GaF$_3$(01$\bar{1}$2) at its fivefold site, reaction Ga(N2H4)* + 3 F* → Ga vacancy + GaF3(N2H4)(g) at a top Ga atom (originally bonded to 5 F), A = 2.01 nm² per surface cell | r2SCAN+rVV10 (remark: not checked against measurements) | etch product desorption energy: 5.59 eV
bare Cu$_2$O(111) surface, reaction CuCl(PMe3)2* + H* (on O) → Cu vacancy holding 1 H + CuCl(PMe3)2(g) at a top Cu atom (originally bonded to 1 O), A = 1.24 nm² per surface cell | RPBE//r2SCAN+rVV10 (remark: not checked against measurements; a state may be metastable; its electronic state is in doubt) | etch product desorption energy: 0.58 eV
(110) facet of NiF$_2$, reaction Ni(HCOO)* + F* → Ni vacancy + NiF(HCOO)(g) at a top Ni atom (originally bonded to 5 F), A = 1.20 nm² per surface cell | r2SCAN+rVV10 (remark: not checked against measurements) | etch product desorption energy: 6.12 eV
bare CoO(100) surface, reaction CoCl2(CO)* + 2 H* (on O) → Co vacancy holding 2 H + CoCl2(CO)(g) at a top Co atom (originally bonded to 5 O), A = 1.42 nm² per surface cell | HSE06-D3(BJ)//r2SCAN+rVV10 (remark: not checked against measurements; a state may be metastable; a structure isn't fully relaxed; another spin state is close in energy; its electronic state is in doubt) | etch product desorption energy: 2.41 eV
AgCl(100), reaction Ag(C2H5)* → Ag vacancy + Ag(C2H5)(g) at a top Ag atom (originally bonded to 4 Cl), 1.81 nm² cell | RPBE//r2SCAN+rVV10 (remark: not checked against measurements; a state may be metastable; the whole slab distorted, so it may not be the real surface) | etch product desorption energy: 0.81 eV
(001) facet of SnF$_4$, reaction Sn(Me2amd)3* + F* → Sn vacancy + SnF(Me2amd)3(g) (Me2amd = N,N'-dimethylacetamidinate) at a top Sn atom (originally bonded to 6 F), A = 1.65 nm² per surface cell | rev-vdW-DF2//r2SCAN+rVV10 (remark: not checked against measurements; a state may be metastable) | etch product desorption energy: 4.23 eV
(110) facet of CuCl, reaction Cu(CO)* + Cl* → Cu vacancy + CuCl(CO)(g) at a top Cu atom (originally bonded to 3 Cl), A = 1.60 nm² per surface cell | RPBE//r2SCAN+rVV10 (remark: not checked against measurements; the whole slab distorted, so it may not be the real surface) | etch product desorption energy: 0.30 eV
(100) facet of HfF$_4$, reaction Hf(OiPr)3* + F* → Hf vacancy + HfF(OiPr)3(g) at a top Hf atom (originally bonded to 6 F), A = 1.52 nm² per surface cell | HSE06-D3(BJ)//r2SCAN+rVV10 (remark: not checked against measurements; a state may be metastable) | etch product desorption energy: 3.67 eV